First-principles data

Task: estimate the DFT (PBEsol) result for a random distribution of aluminum vacancies in Ti₃Al (trititanium aluminide) in P6₃/mmc, #194 (6.2 defects per 100 lattice sites, i.e. 25% of the Al sublattice) (remark: the lattice partly rebuilt itself on relaxing; a cell changed shape, which a film might not allow; not fully relaxed).
Answer: root-mean-square displacement of the atoms from their lattice sites 0.54 Å and largest principal strain against the perfect crystal at equal volume (in any cell, uncertain by up to 2 points) 9.5 %

Task: estimate the DFT (PBEsol) result for randomly placed W atoms on Al sites in NiAl in Pm-3m (11.8 per 100 lattice sites, or 24% of the Al sites).
Answer: root-mean-square displacement of the atoms from their lattice sites 0.14 Å and largest principal strain against the perfect crystal at equal volume (in any cell, uncertain by up to 2 points) 1.8 %

Q: What does DFT (PBEsol) give for F randomly substituted for N in ZrN (zirconium nitride) in Fm3̄m, #225 (12.0 defects per 100 lattice sites, i.e. 24% of the N sublattice) (remark: many defects may have changed form on relaxing)?
A: The root-mean-square displacement of the atoms from their lattice sites is 0.49 Å and the largest principal strain against the perfect crystal at equal volume (in any cell, uncertain by up to 2 points) is 1.0 %.